{"compound": "Cr2Co3Ni3", "space_group": "Pmmm", "system": "Fe substituting for Ni (next to 6 Co, 4 Cr and 2 Ni), 1 in 12", "method": "r2SCAN", "remark": "doubtful: the cells may differ in a second way, such as a distortion that only some of them made, so their differences needn't come from the stated change", "lattice constant a [Å]": 3.530, "lattice constant b [Å]": 3.562, "lattice constant c [Å]": 6.937, "mean distance from the doped site to its 12 nearest neighbours [Å]": 2.516, "change in volume per atom [%]": -0.749}
{"compound": "Pb5MgTeSe3S2", "space_group": "I4mm", "method": "N12", "remark": "doubtful: it includes the strain energy of another functional's geometry", "formation energy [eV/atom]": -0.46}
{"compound": "La2Au3ZnGa4", "space_group": "P-4m2", "system": "neutral La vacancy defect, 30-atom host supercell, chemical potentials taken from the elemental phases", "method": "PET-OMAD-S (machine-learned potential)", "formation energy [eV]": 3.64}
{"compound": "Ti2NbVSi4", "space_group": "Pmmm", "system": "Pb-for-Ti substitution (next to 4 Nb and 8 Si), x_Pb = 25%", "method": "rMS-RPBEl", "density of states within about 0.4 eV of the Fermi level [states/eV per atom]": 0.533}
{"compound": "LaAgZn2", "space_group": "Pnma", "system": "(100) surface, 10.5 Å film", "method": "HSE06", "work function [eV]": 3.14}
{"compound": "Ca2Mg5As3N2", "space_group": "I4/mmm", "system": "Sn-for-As substitution (12-fold site), 1-in-12 replacement", "method": "WC", "density of states within about 0.4 eV of the Fermi level [states/eV per atom]": 0.304}
{"compound": "Zr2NiP2 (11-20) surface", "space_group": "P6_3/mmc", "system": "5.6 Å thin film", "method": "N12", "work function [eV]": 3.75}
{"compound": "Sc2CuS (110) surface", "space_group": "Cmcm", "system": "10.5 Å thin film", "method": "HSE06", "calculated band gap [eV]": 0.00}
{"compound": "SrCa3Zr4O12", "space_group": "Pm", "method": "r2SCAN", "remark": "doubtful", "hole mass (harmonic mean over directions) [m_e]": 2.582}
{"compound": "ZrNb2N", "space_group": "P4/nmm", "method": "r2SCAN+SOC", "calculated band gap [eV]": 0.00}
{"compound": "Na2InGaSe4 (100) surface", "space_group": "I-4", "system": "13.4 Å thin film", "method": "HSEsol", "ionization potential [eV]": 6.12}
{"compound": "Mg3Pd3Ga2", "space_group": "Cmcm", "system": "(110) surface, 7.7 Å film", "method": "r2SCAN+rVV10", "surface energy [J/m2]": 1.30}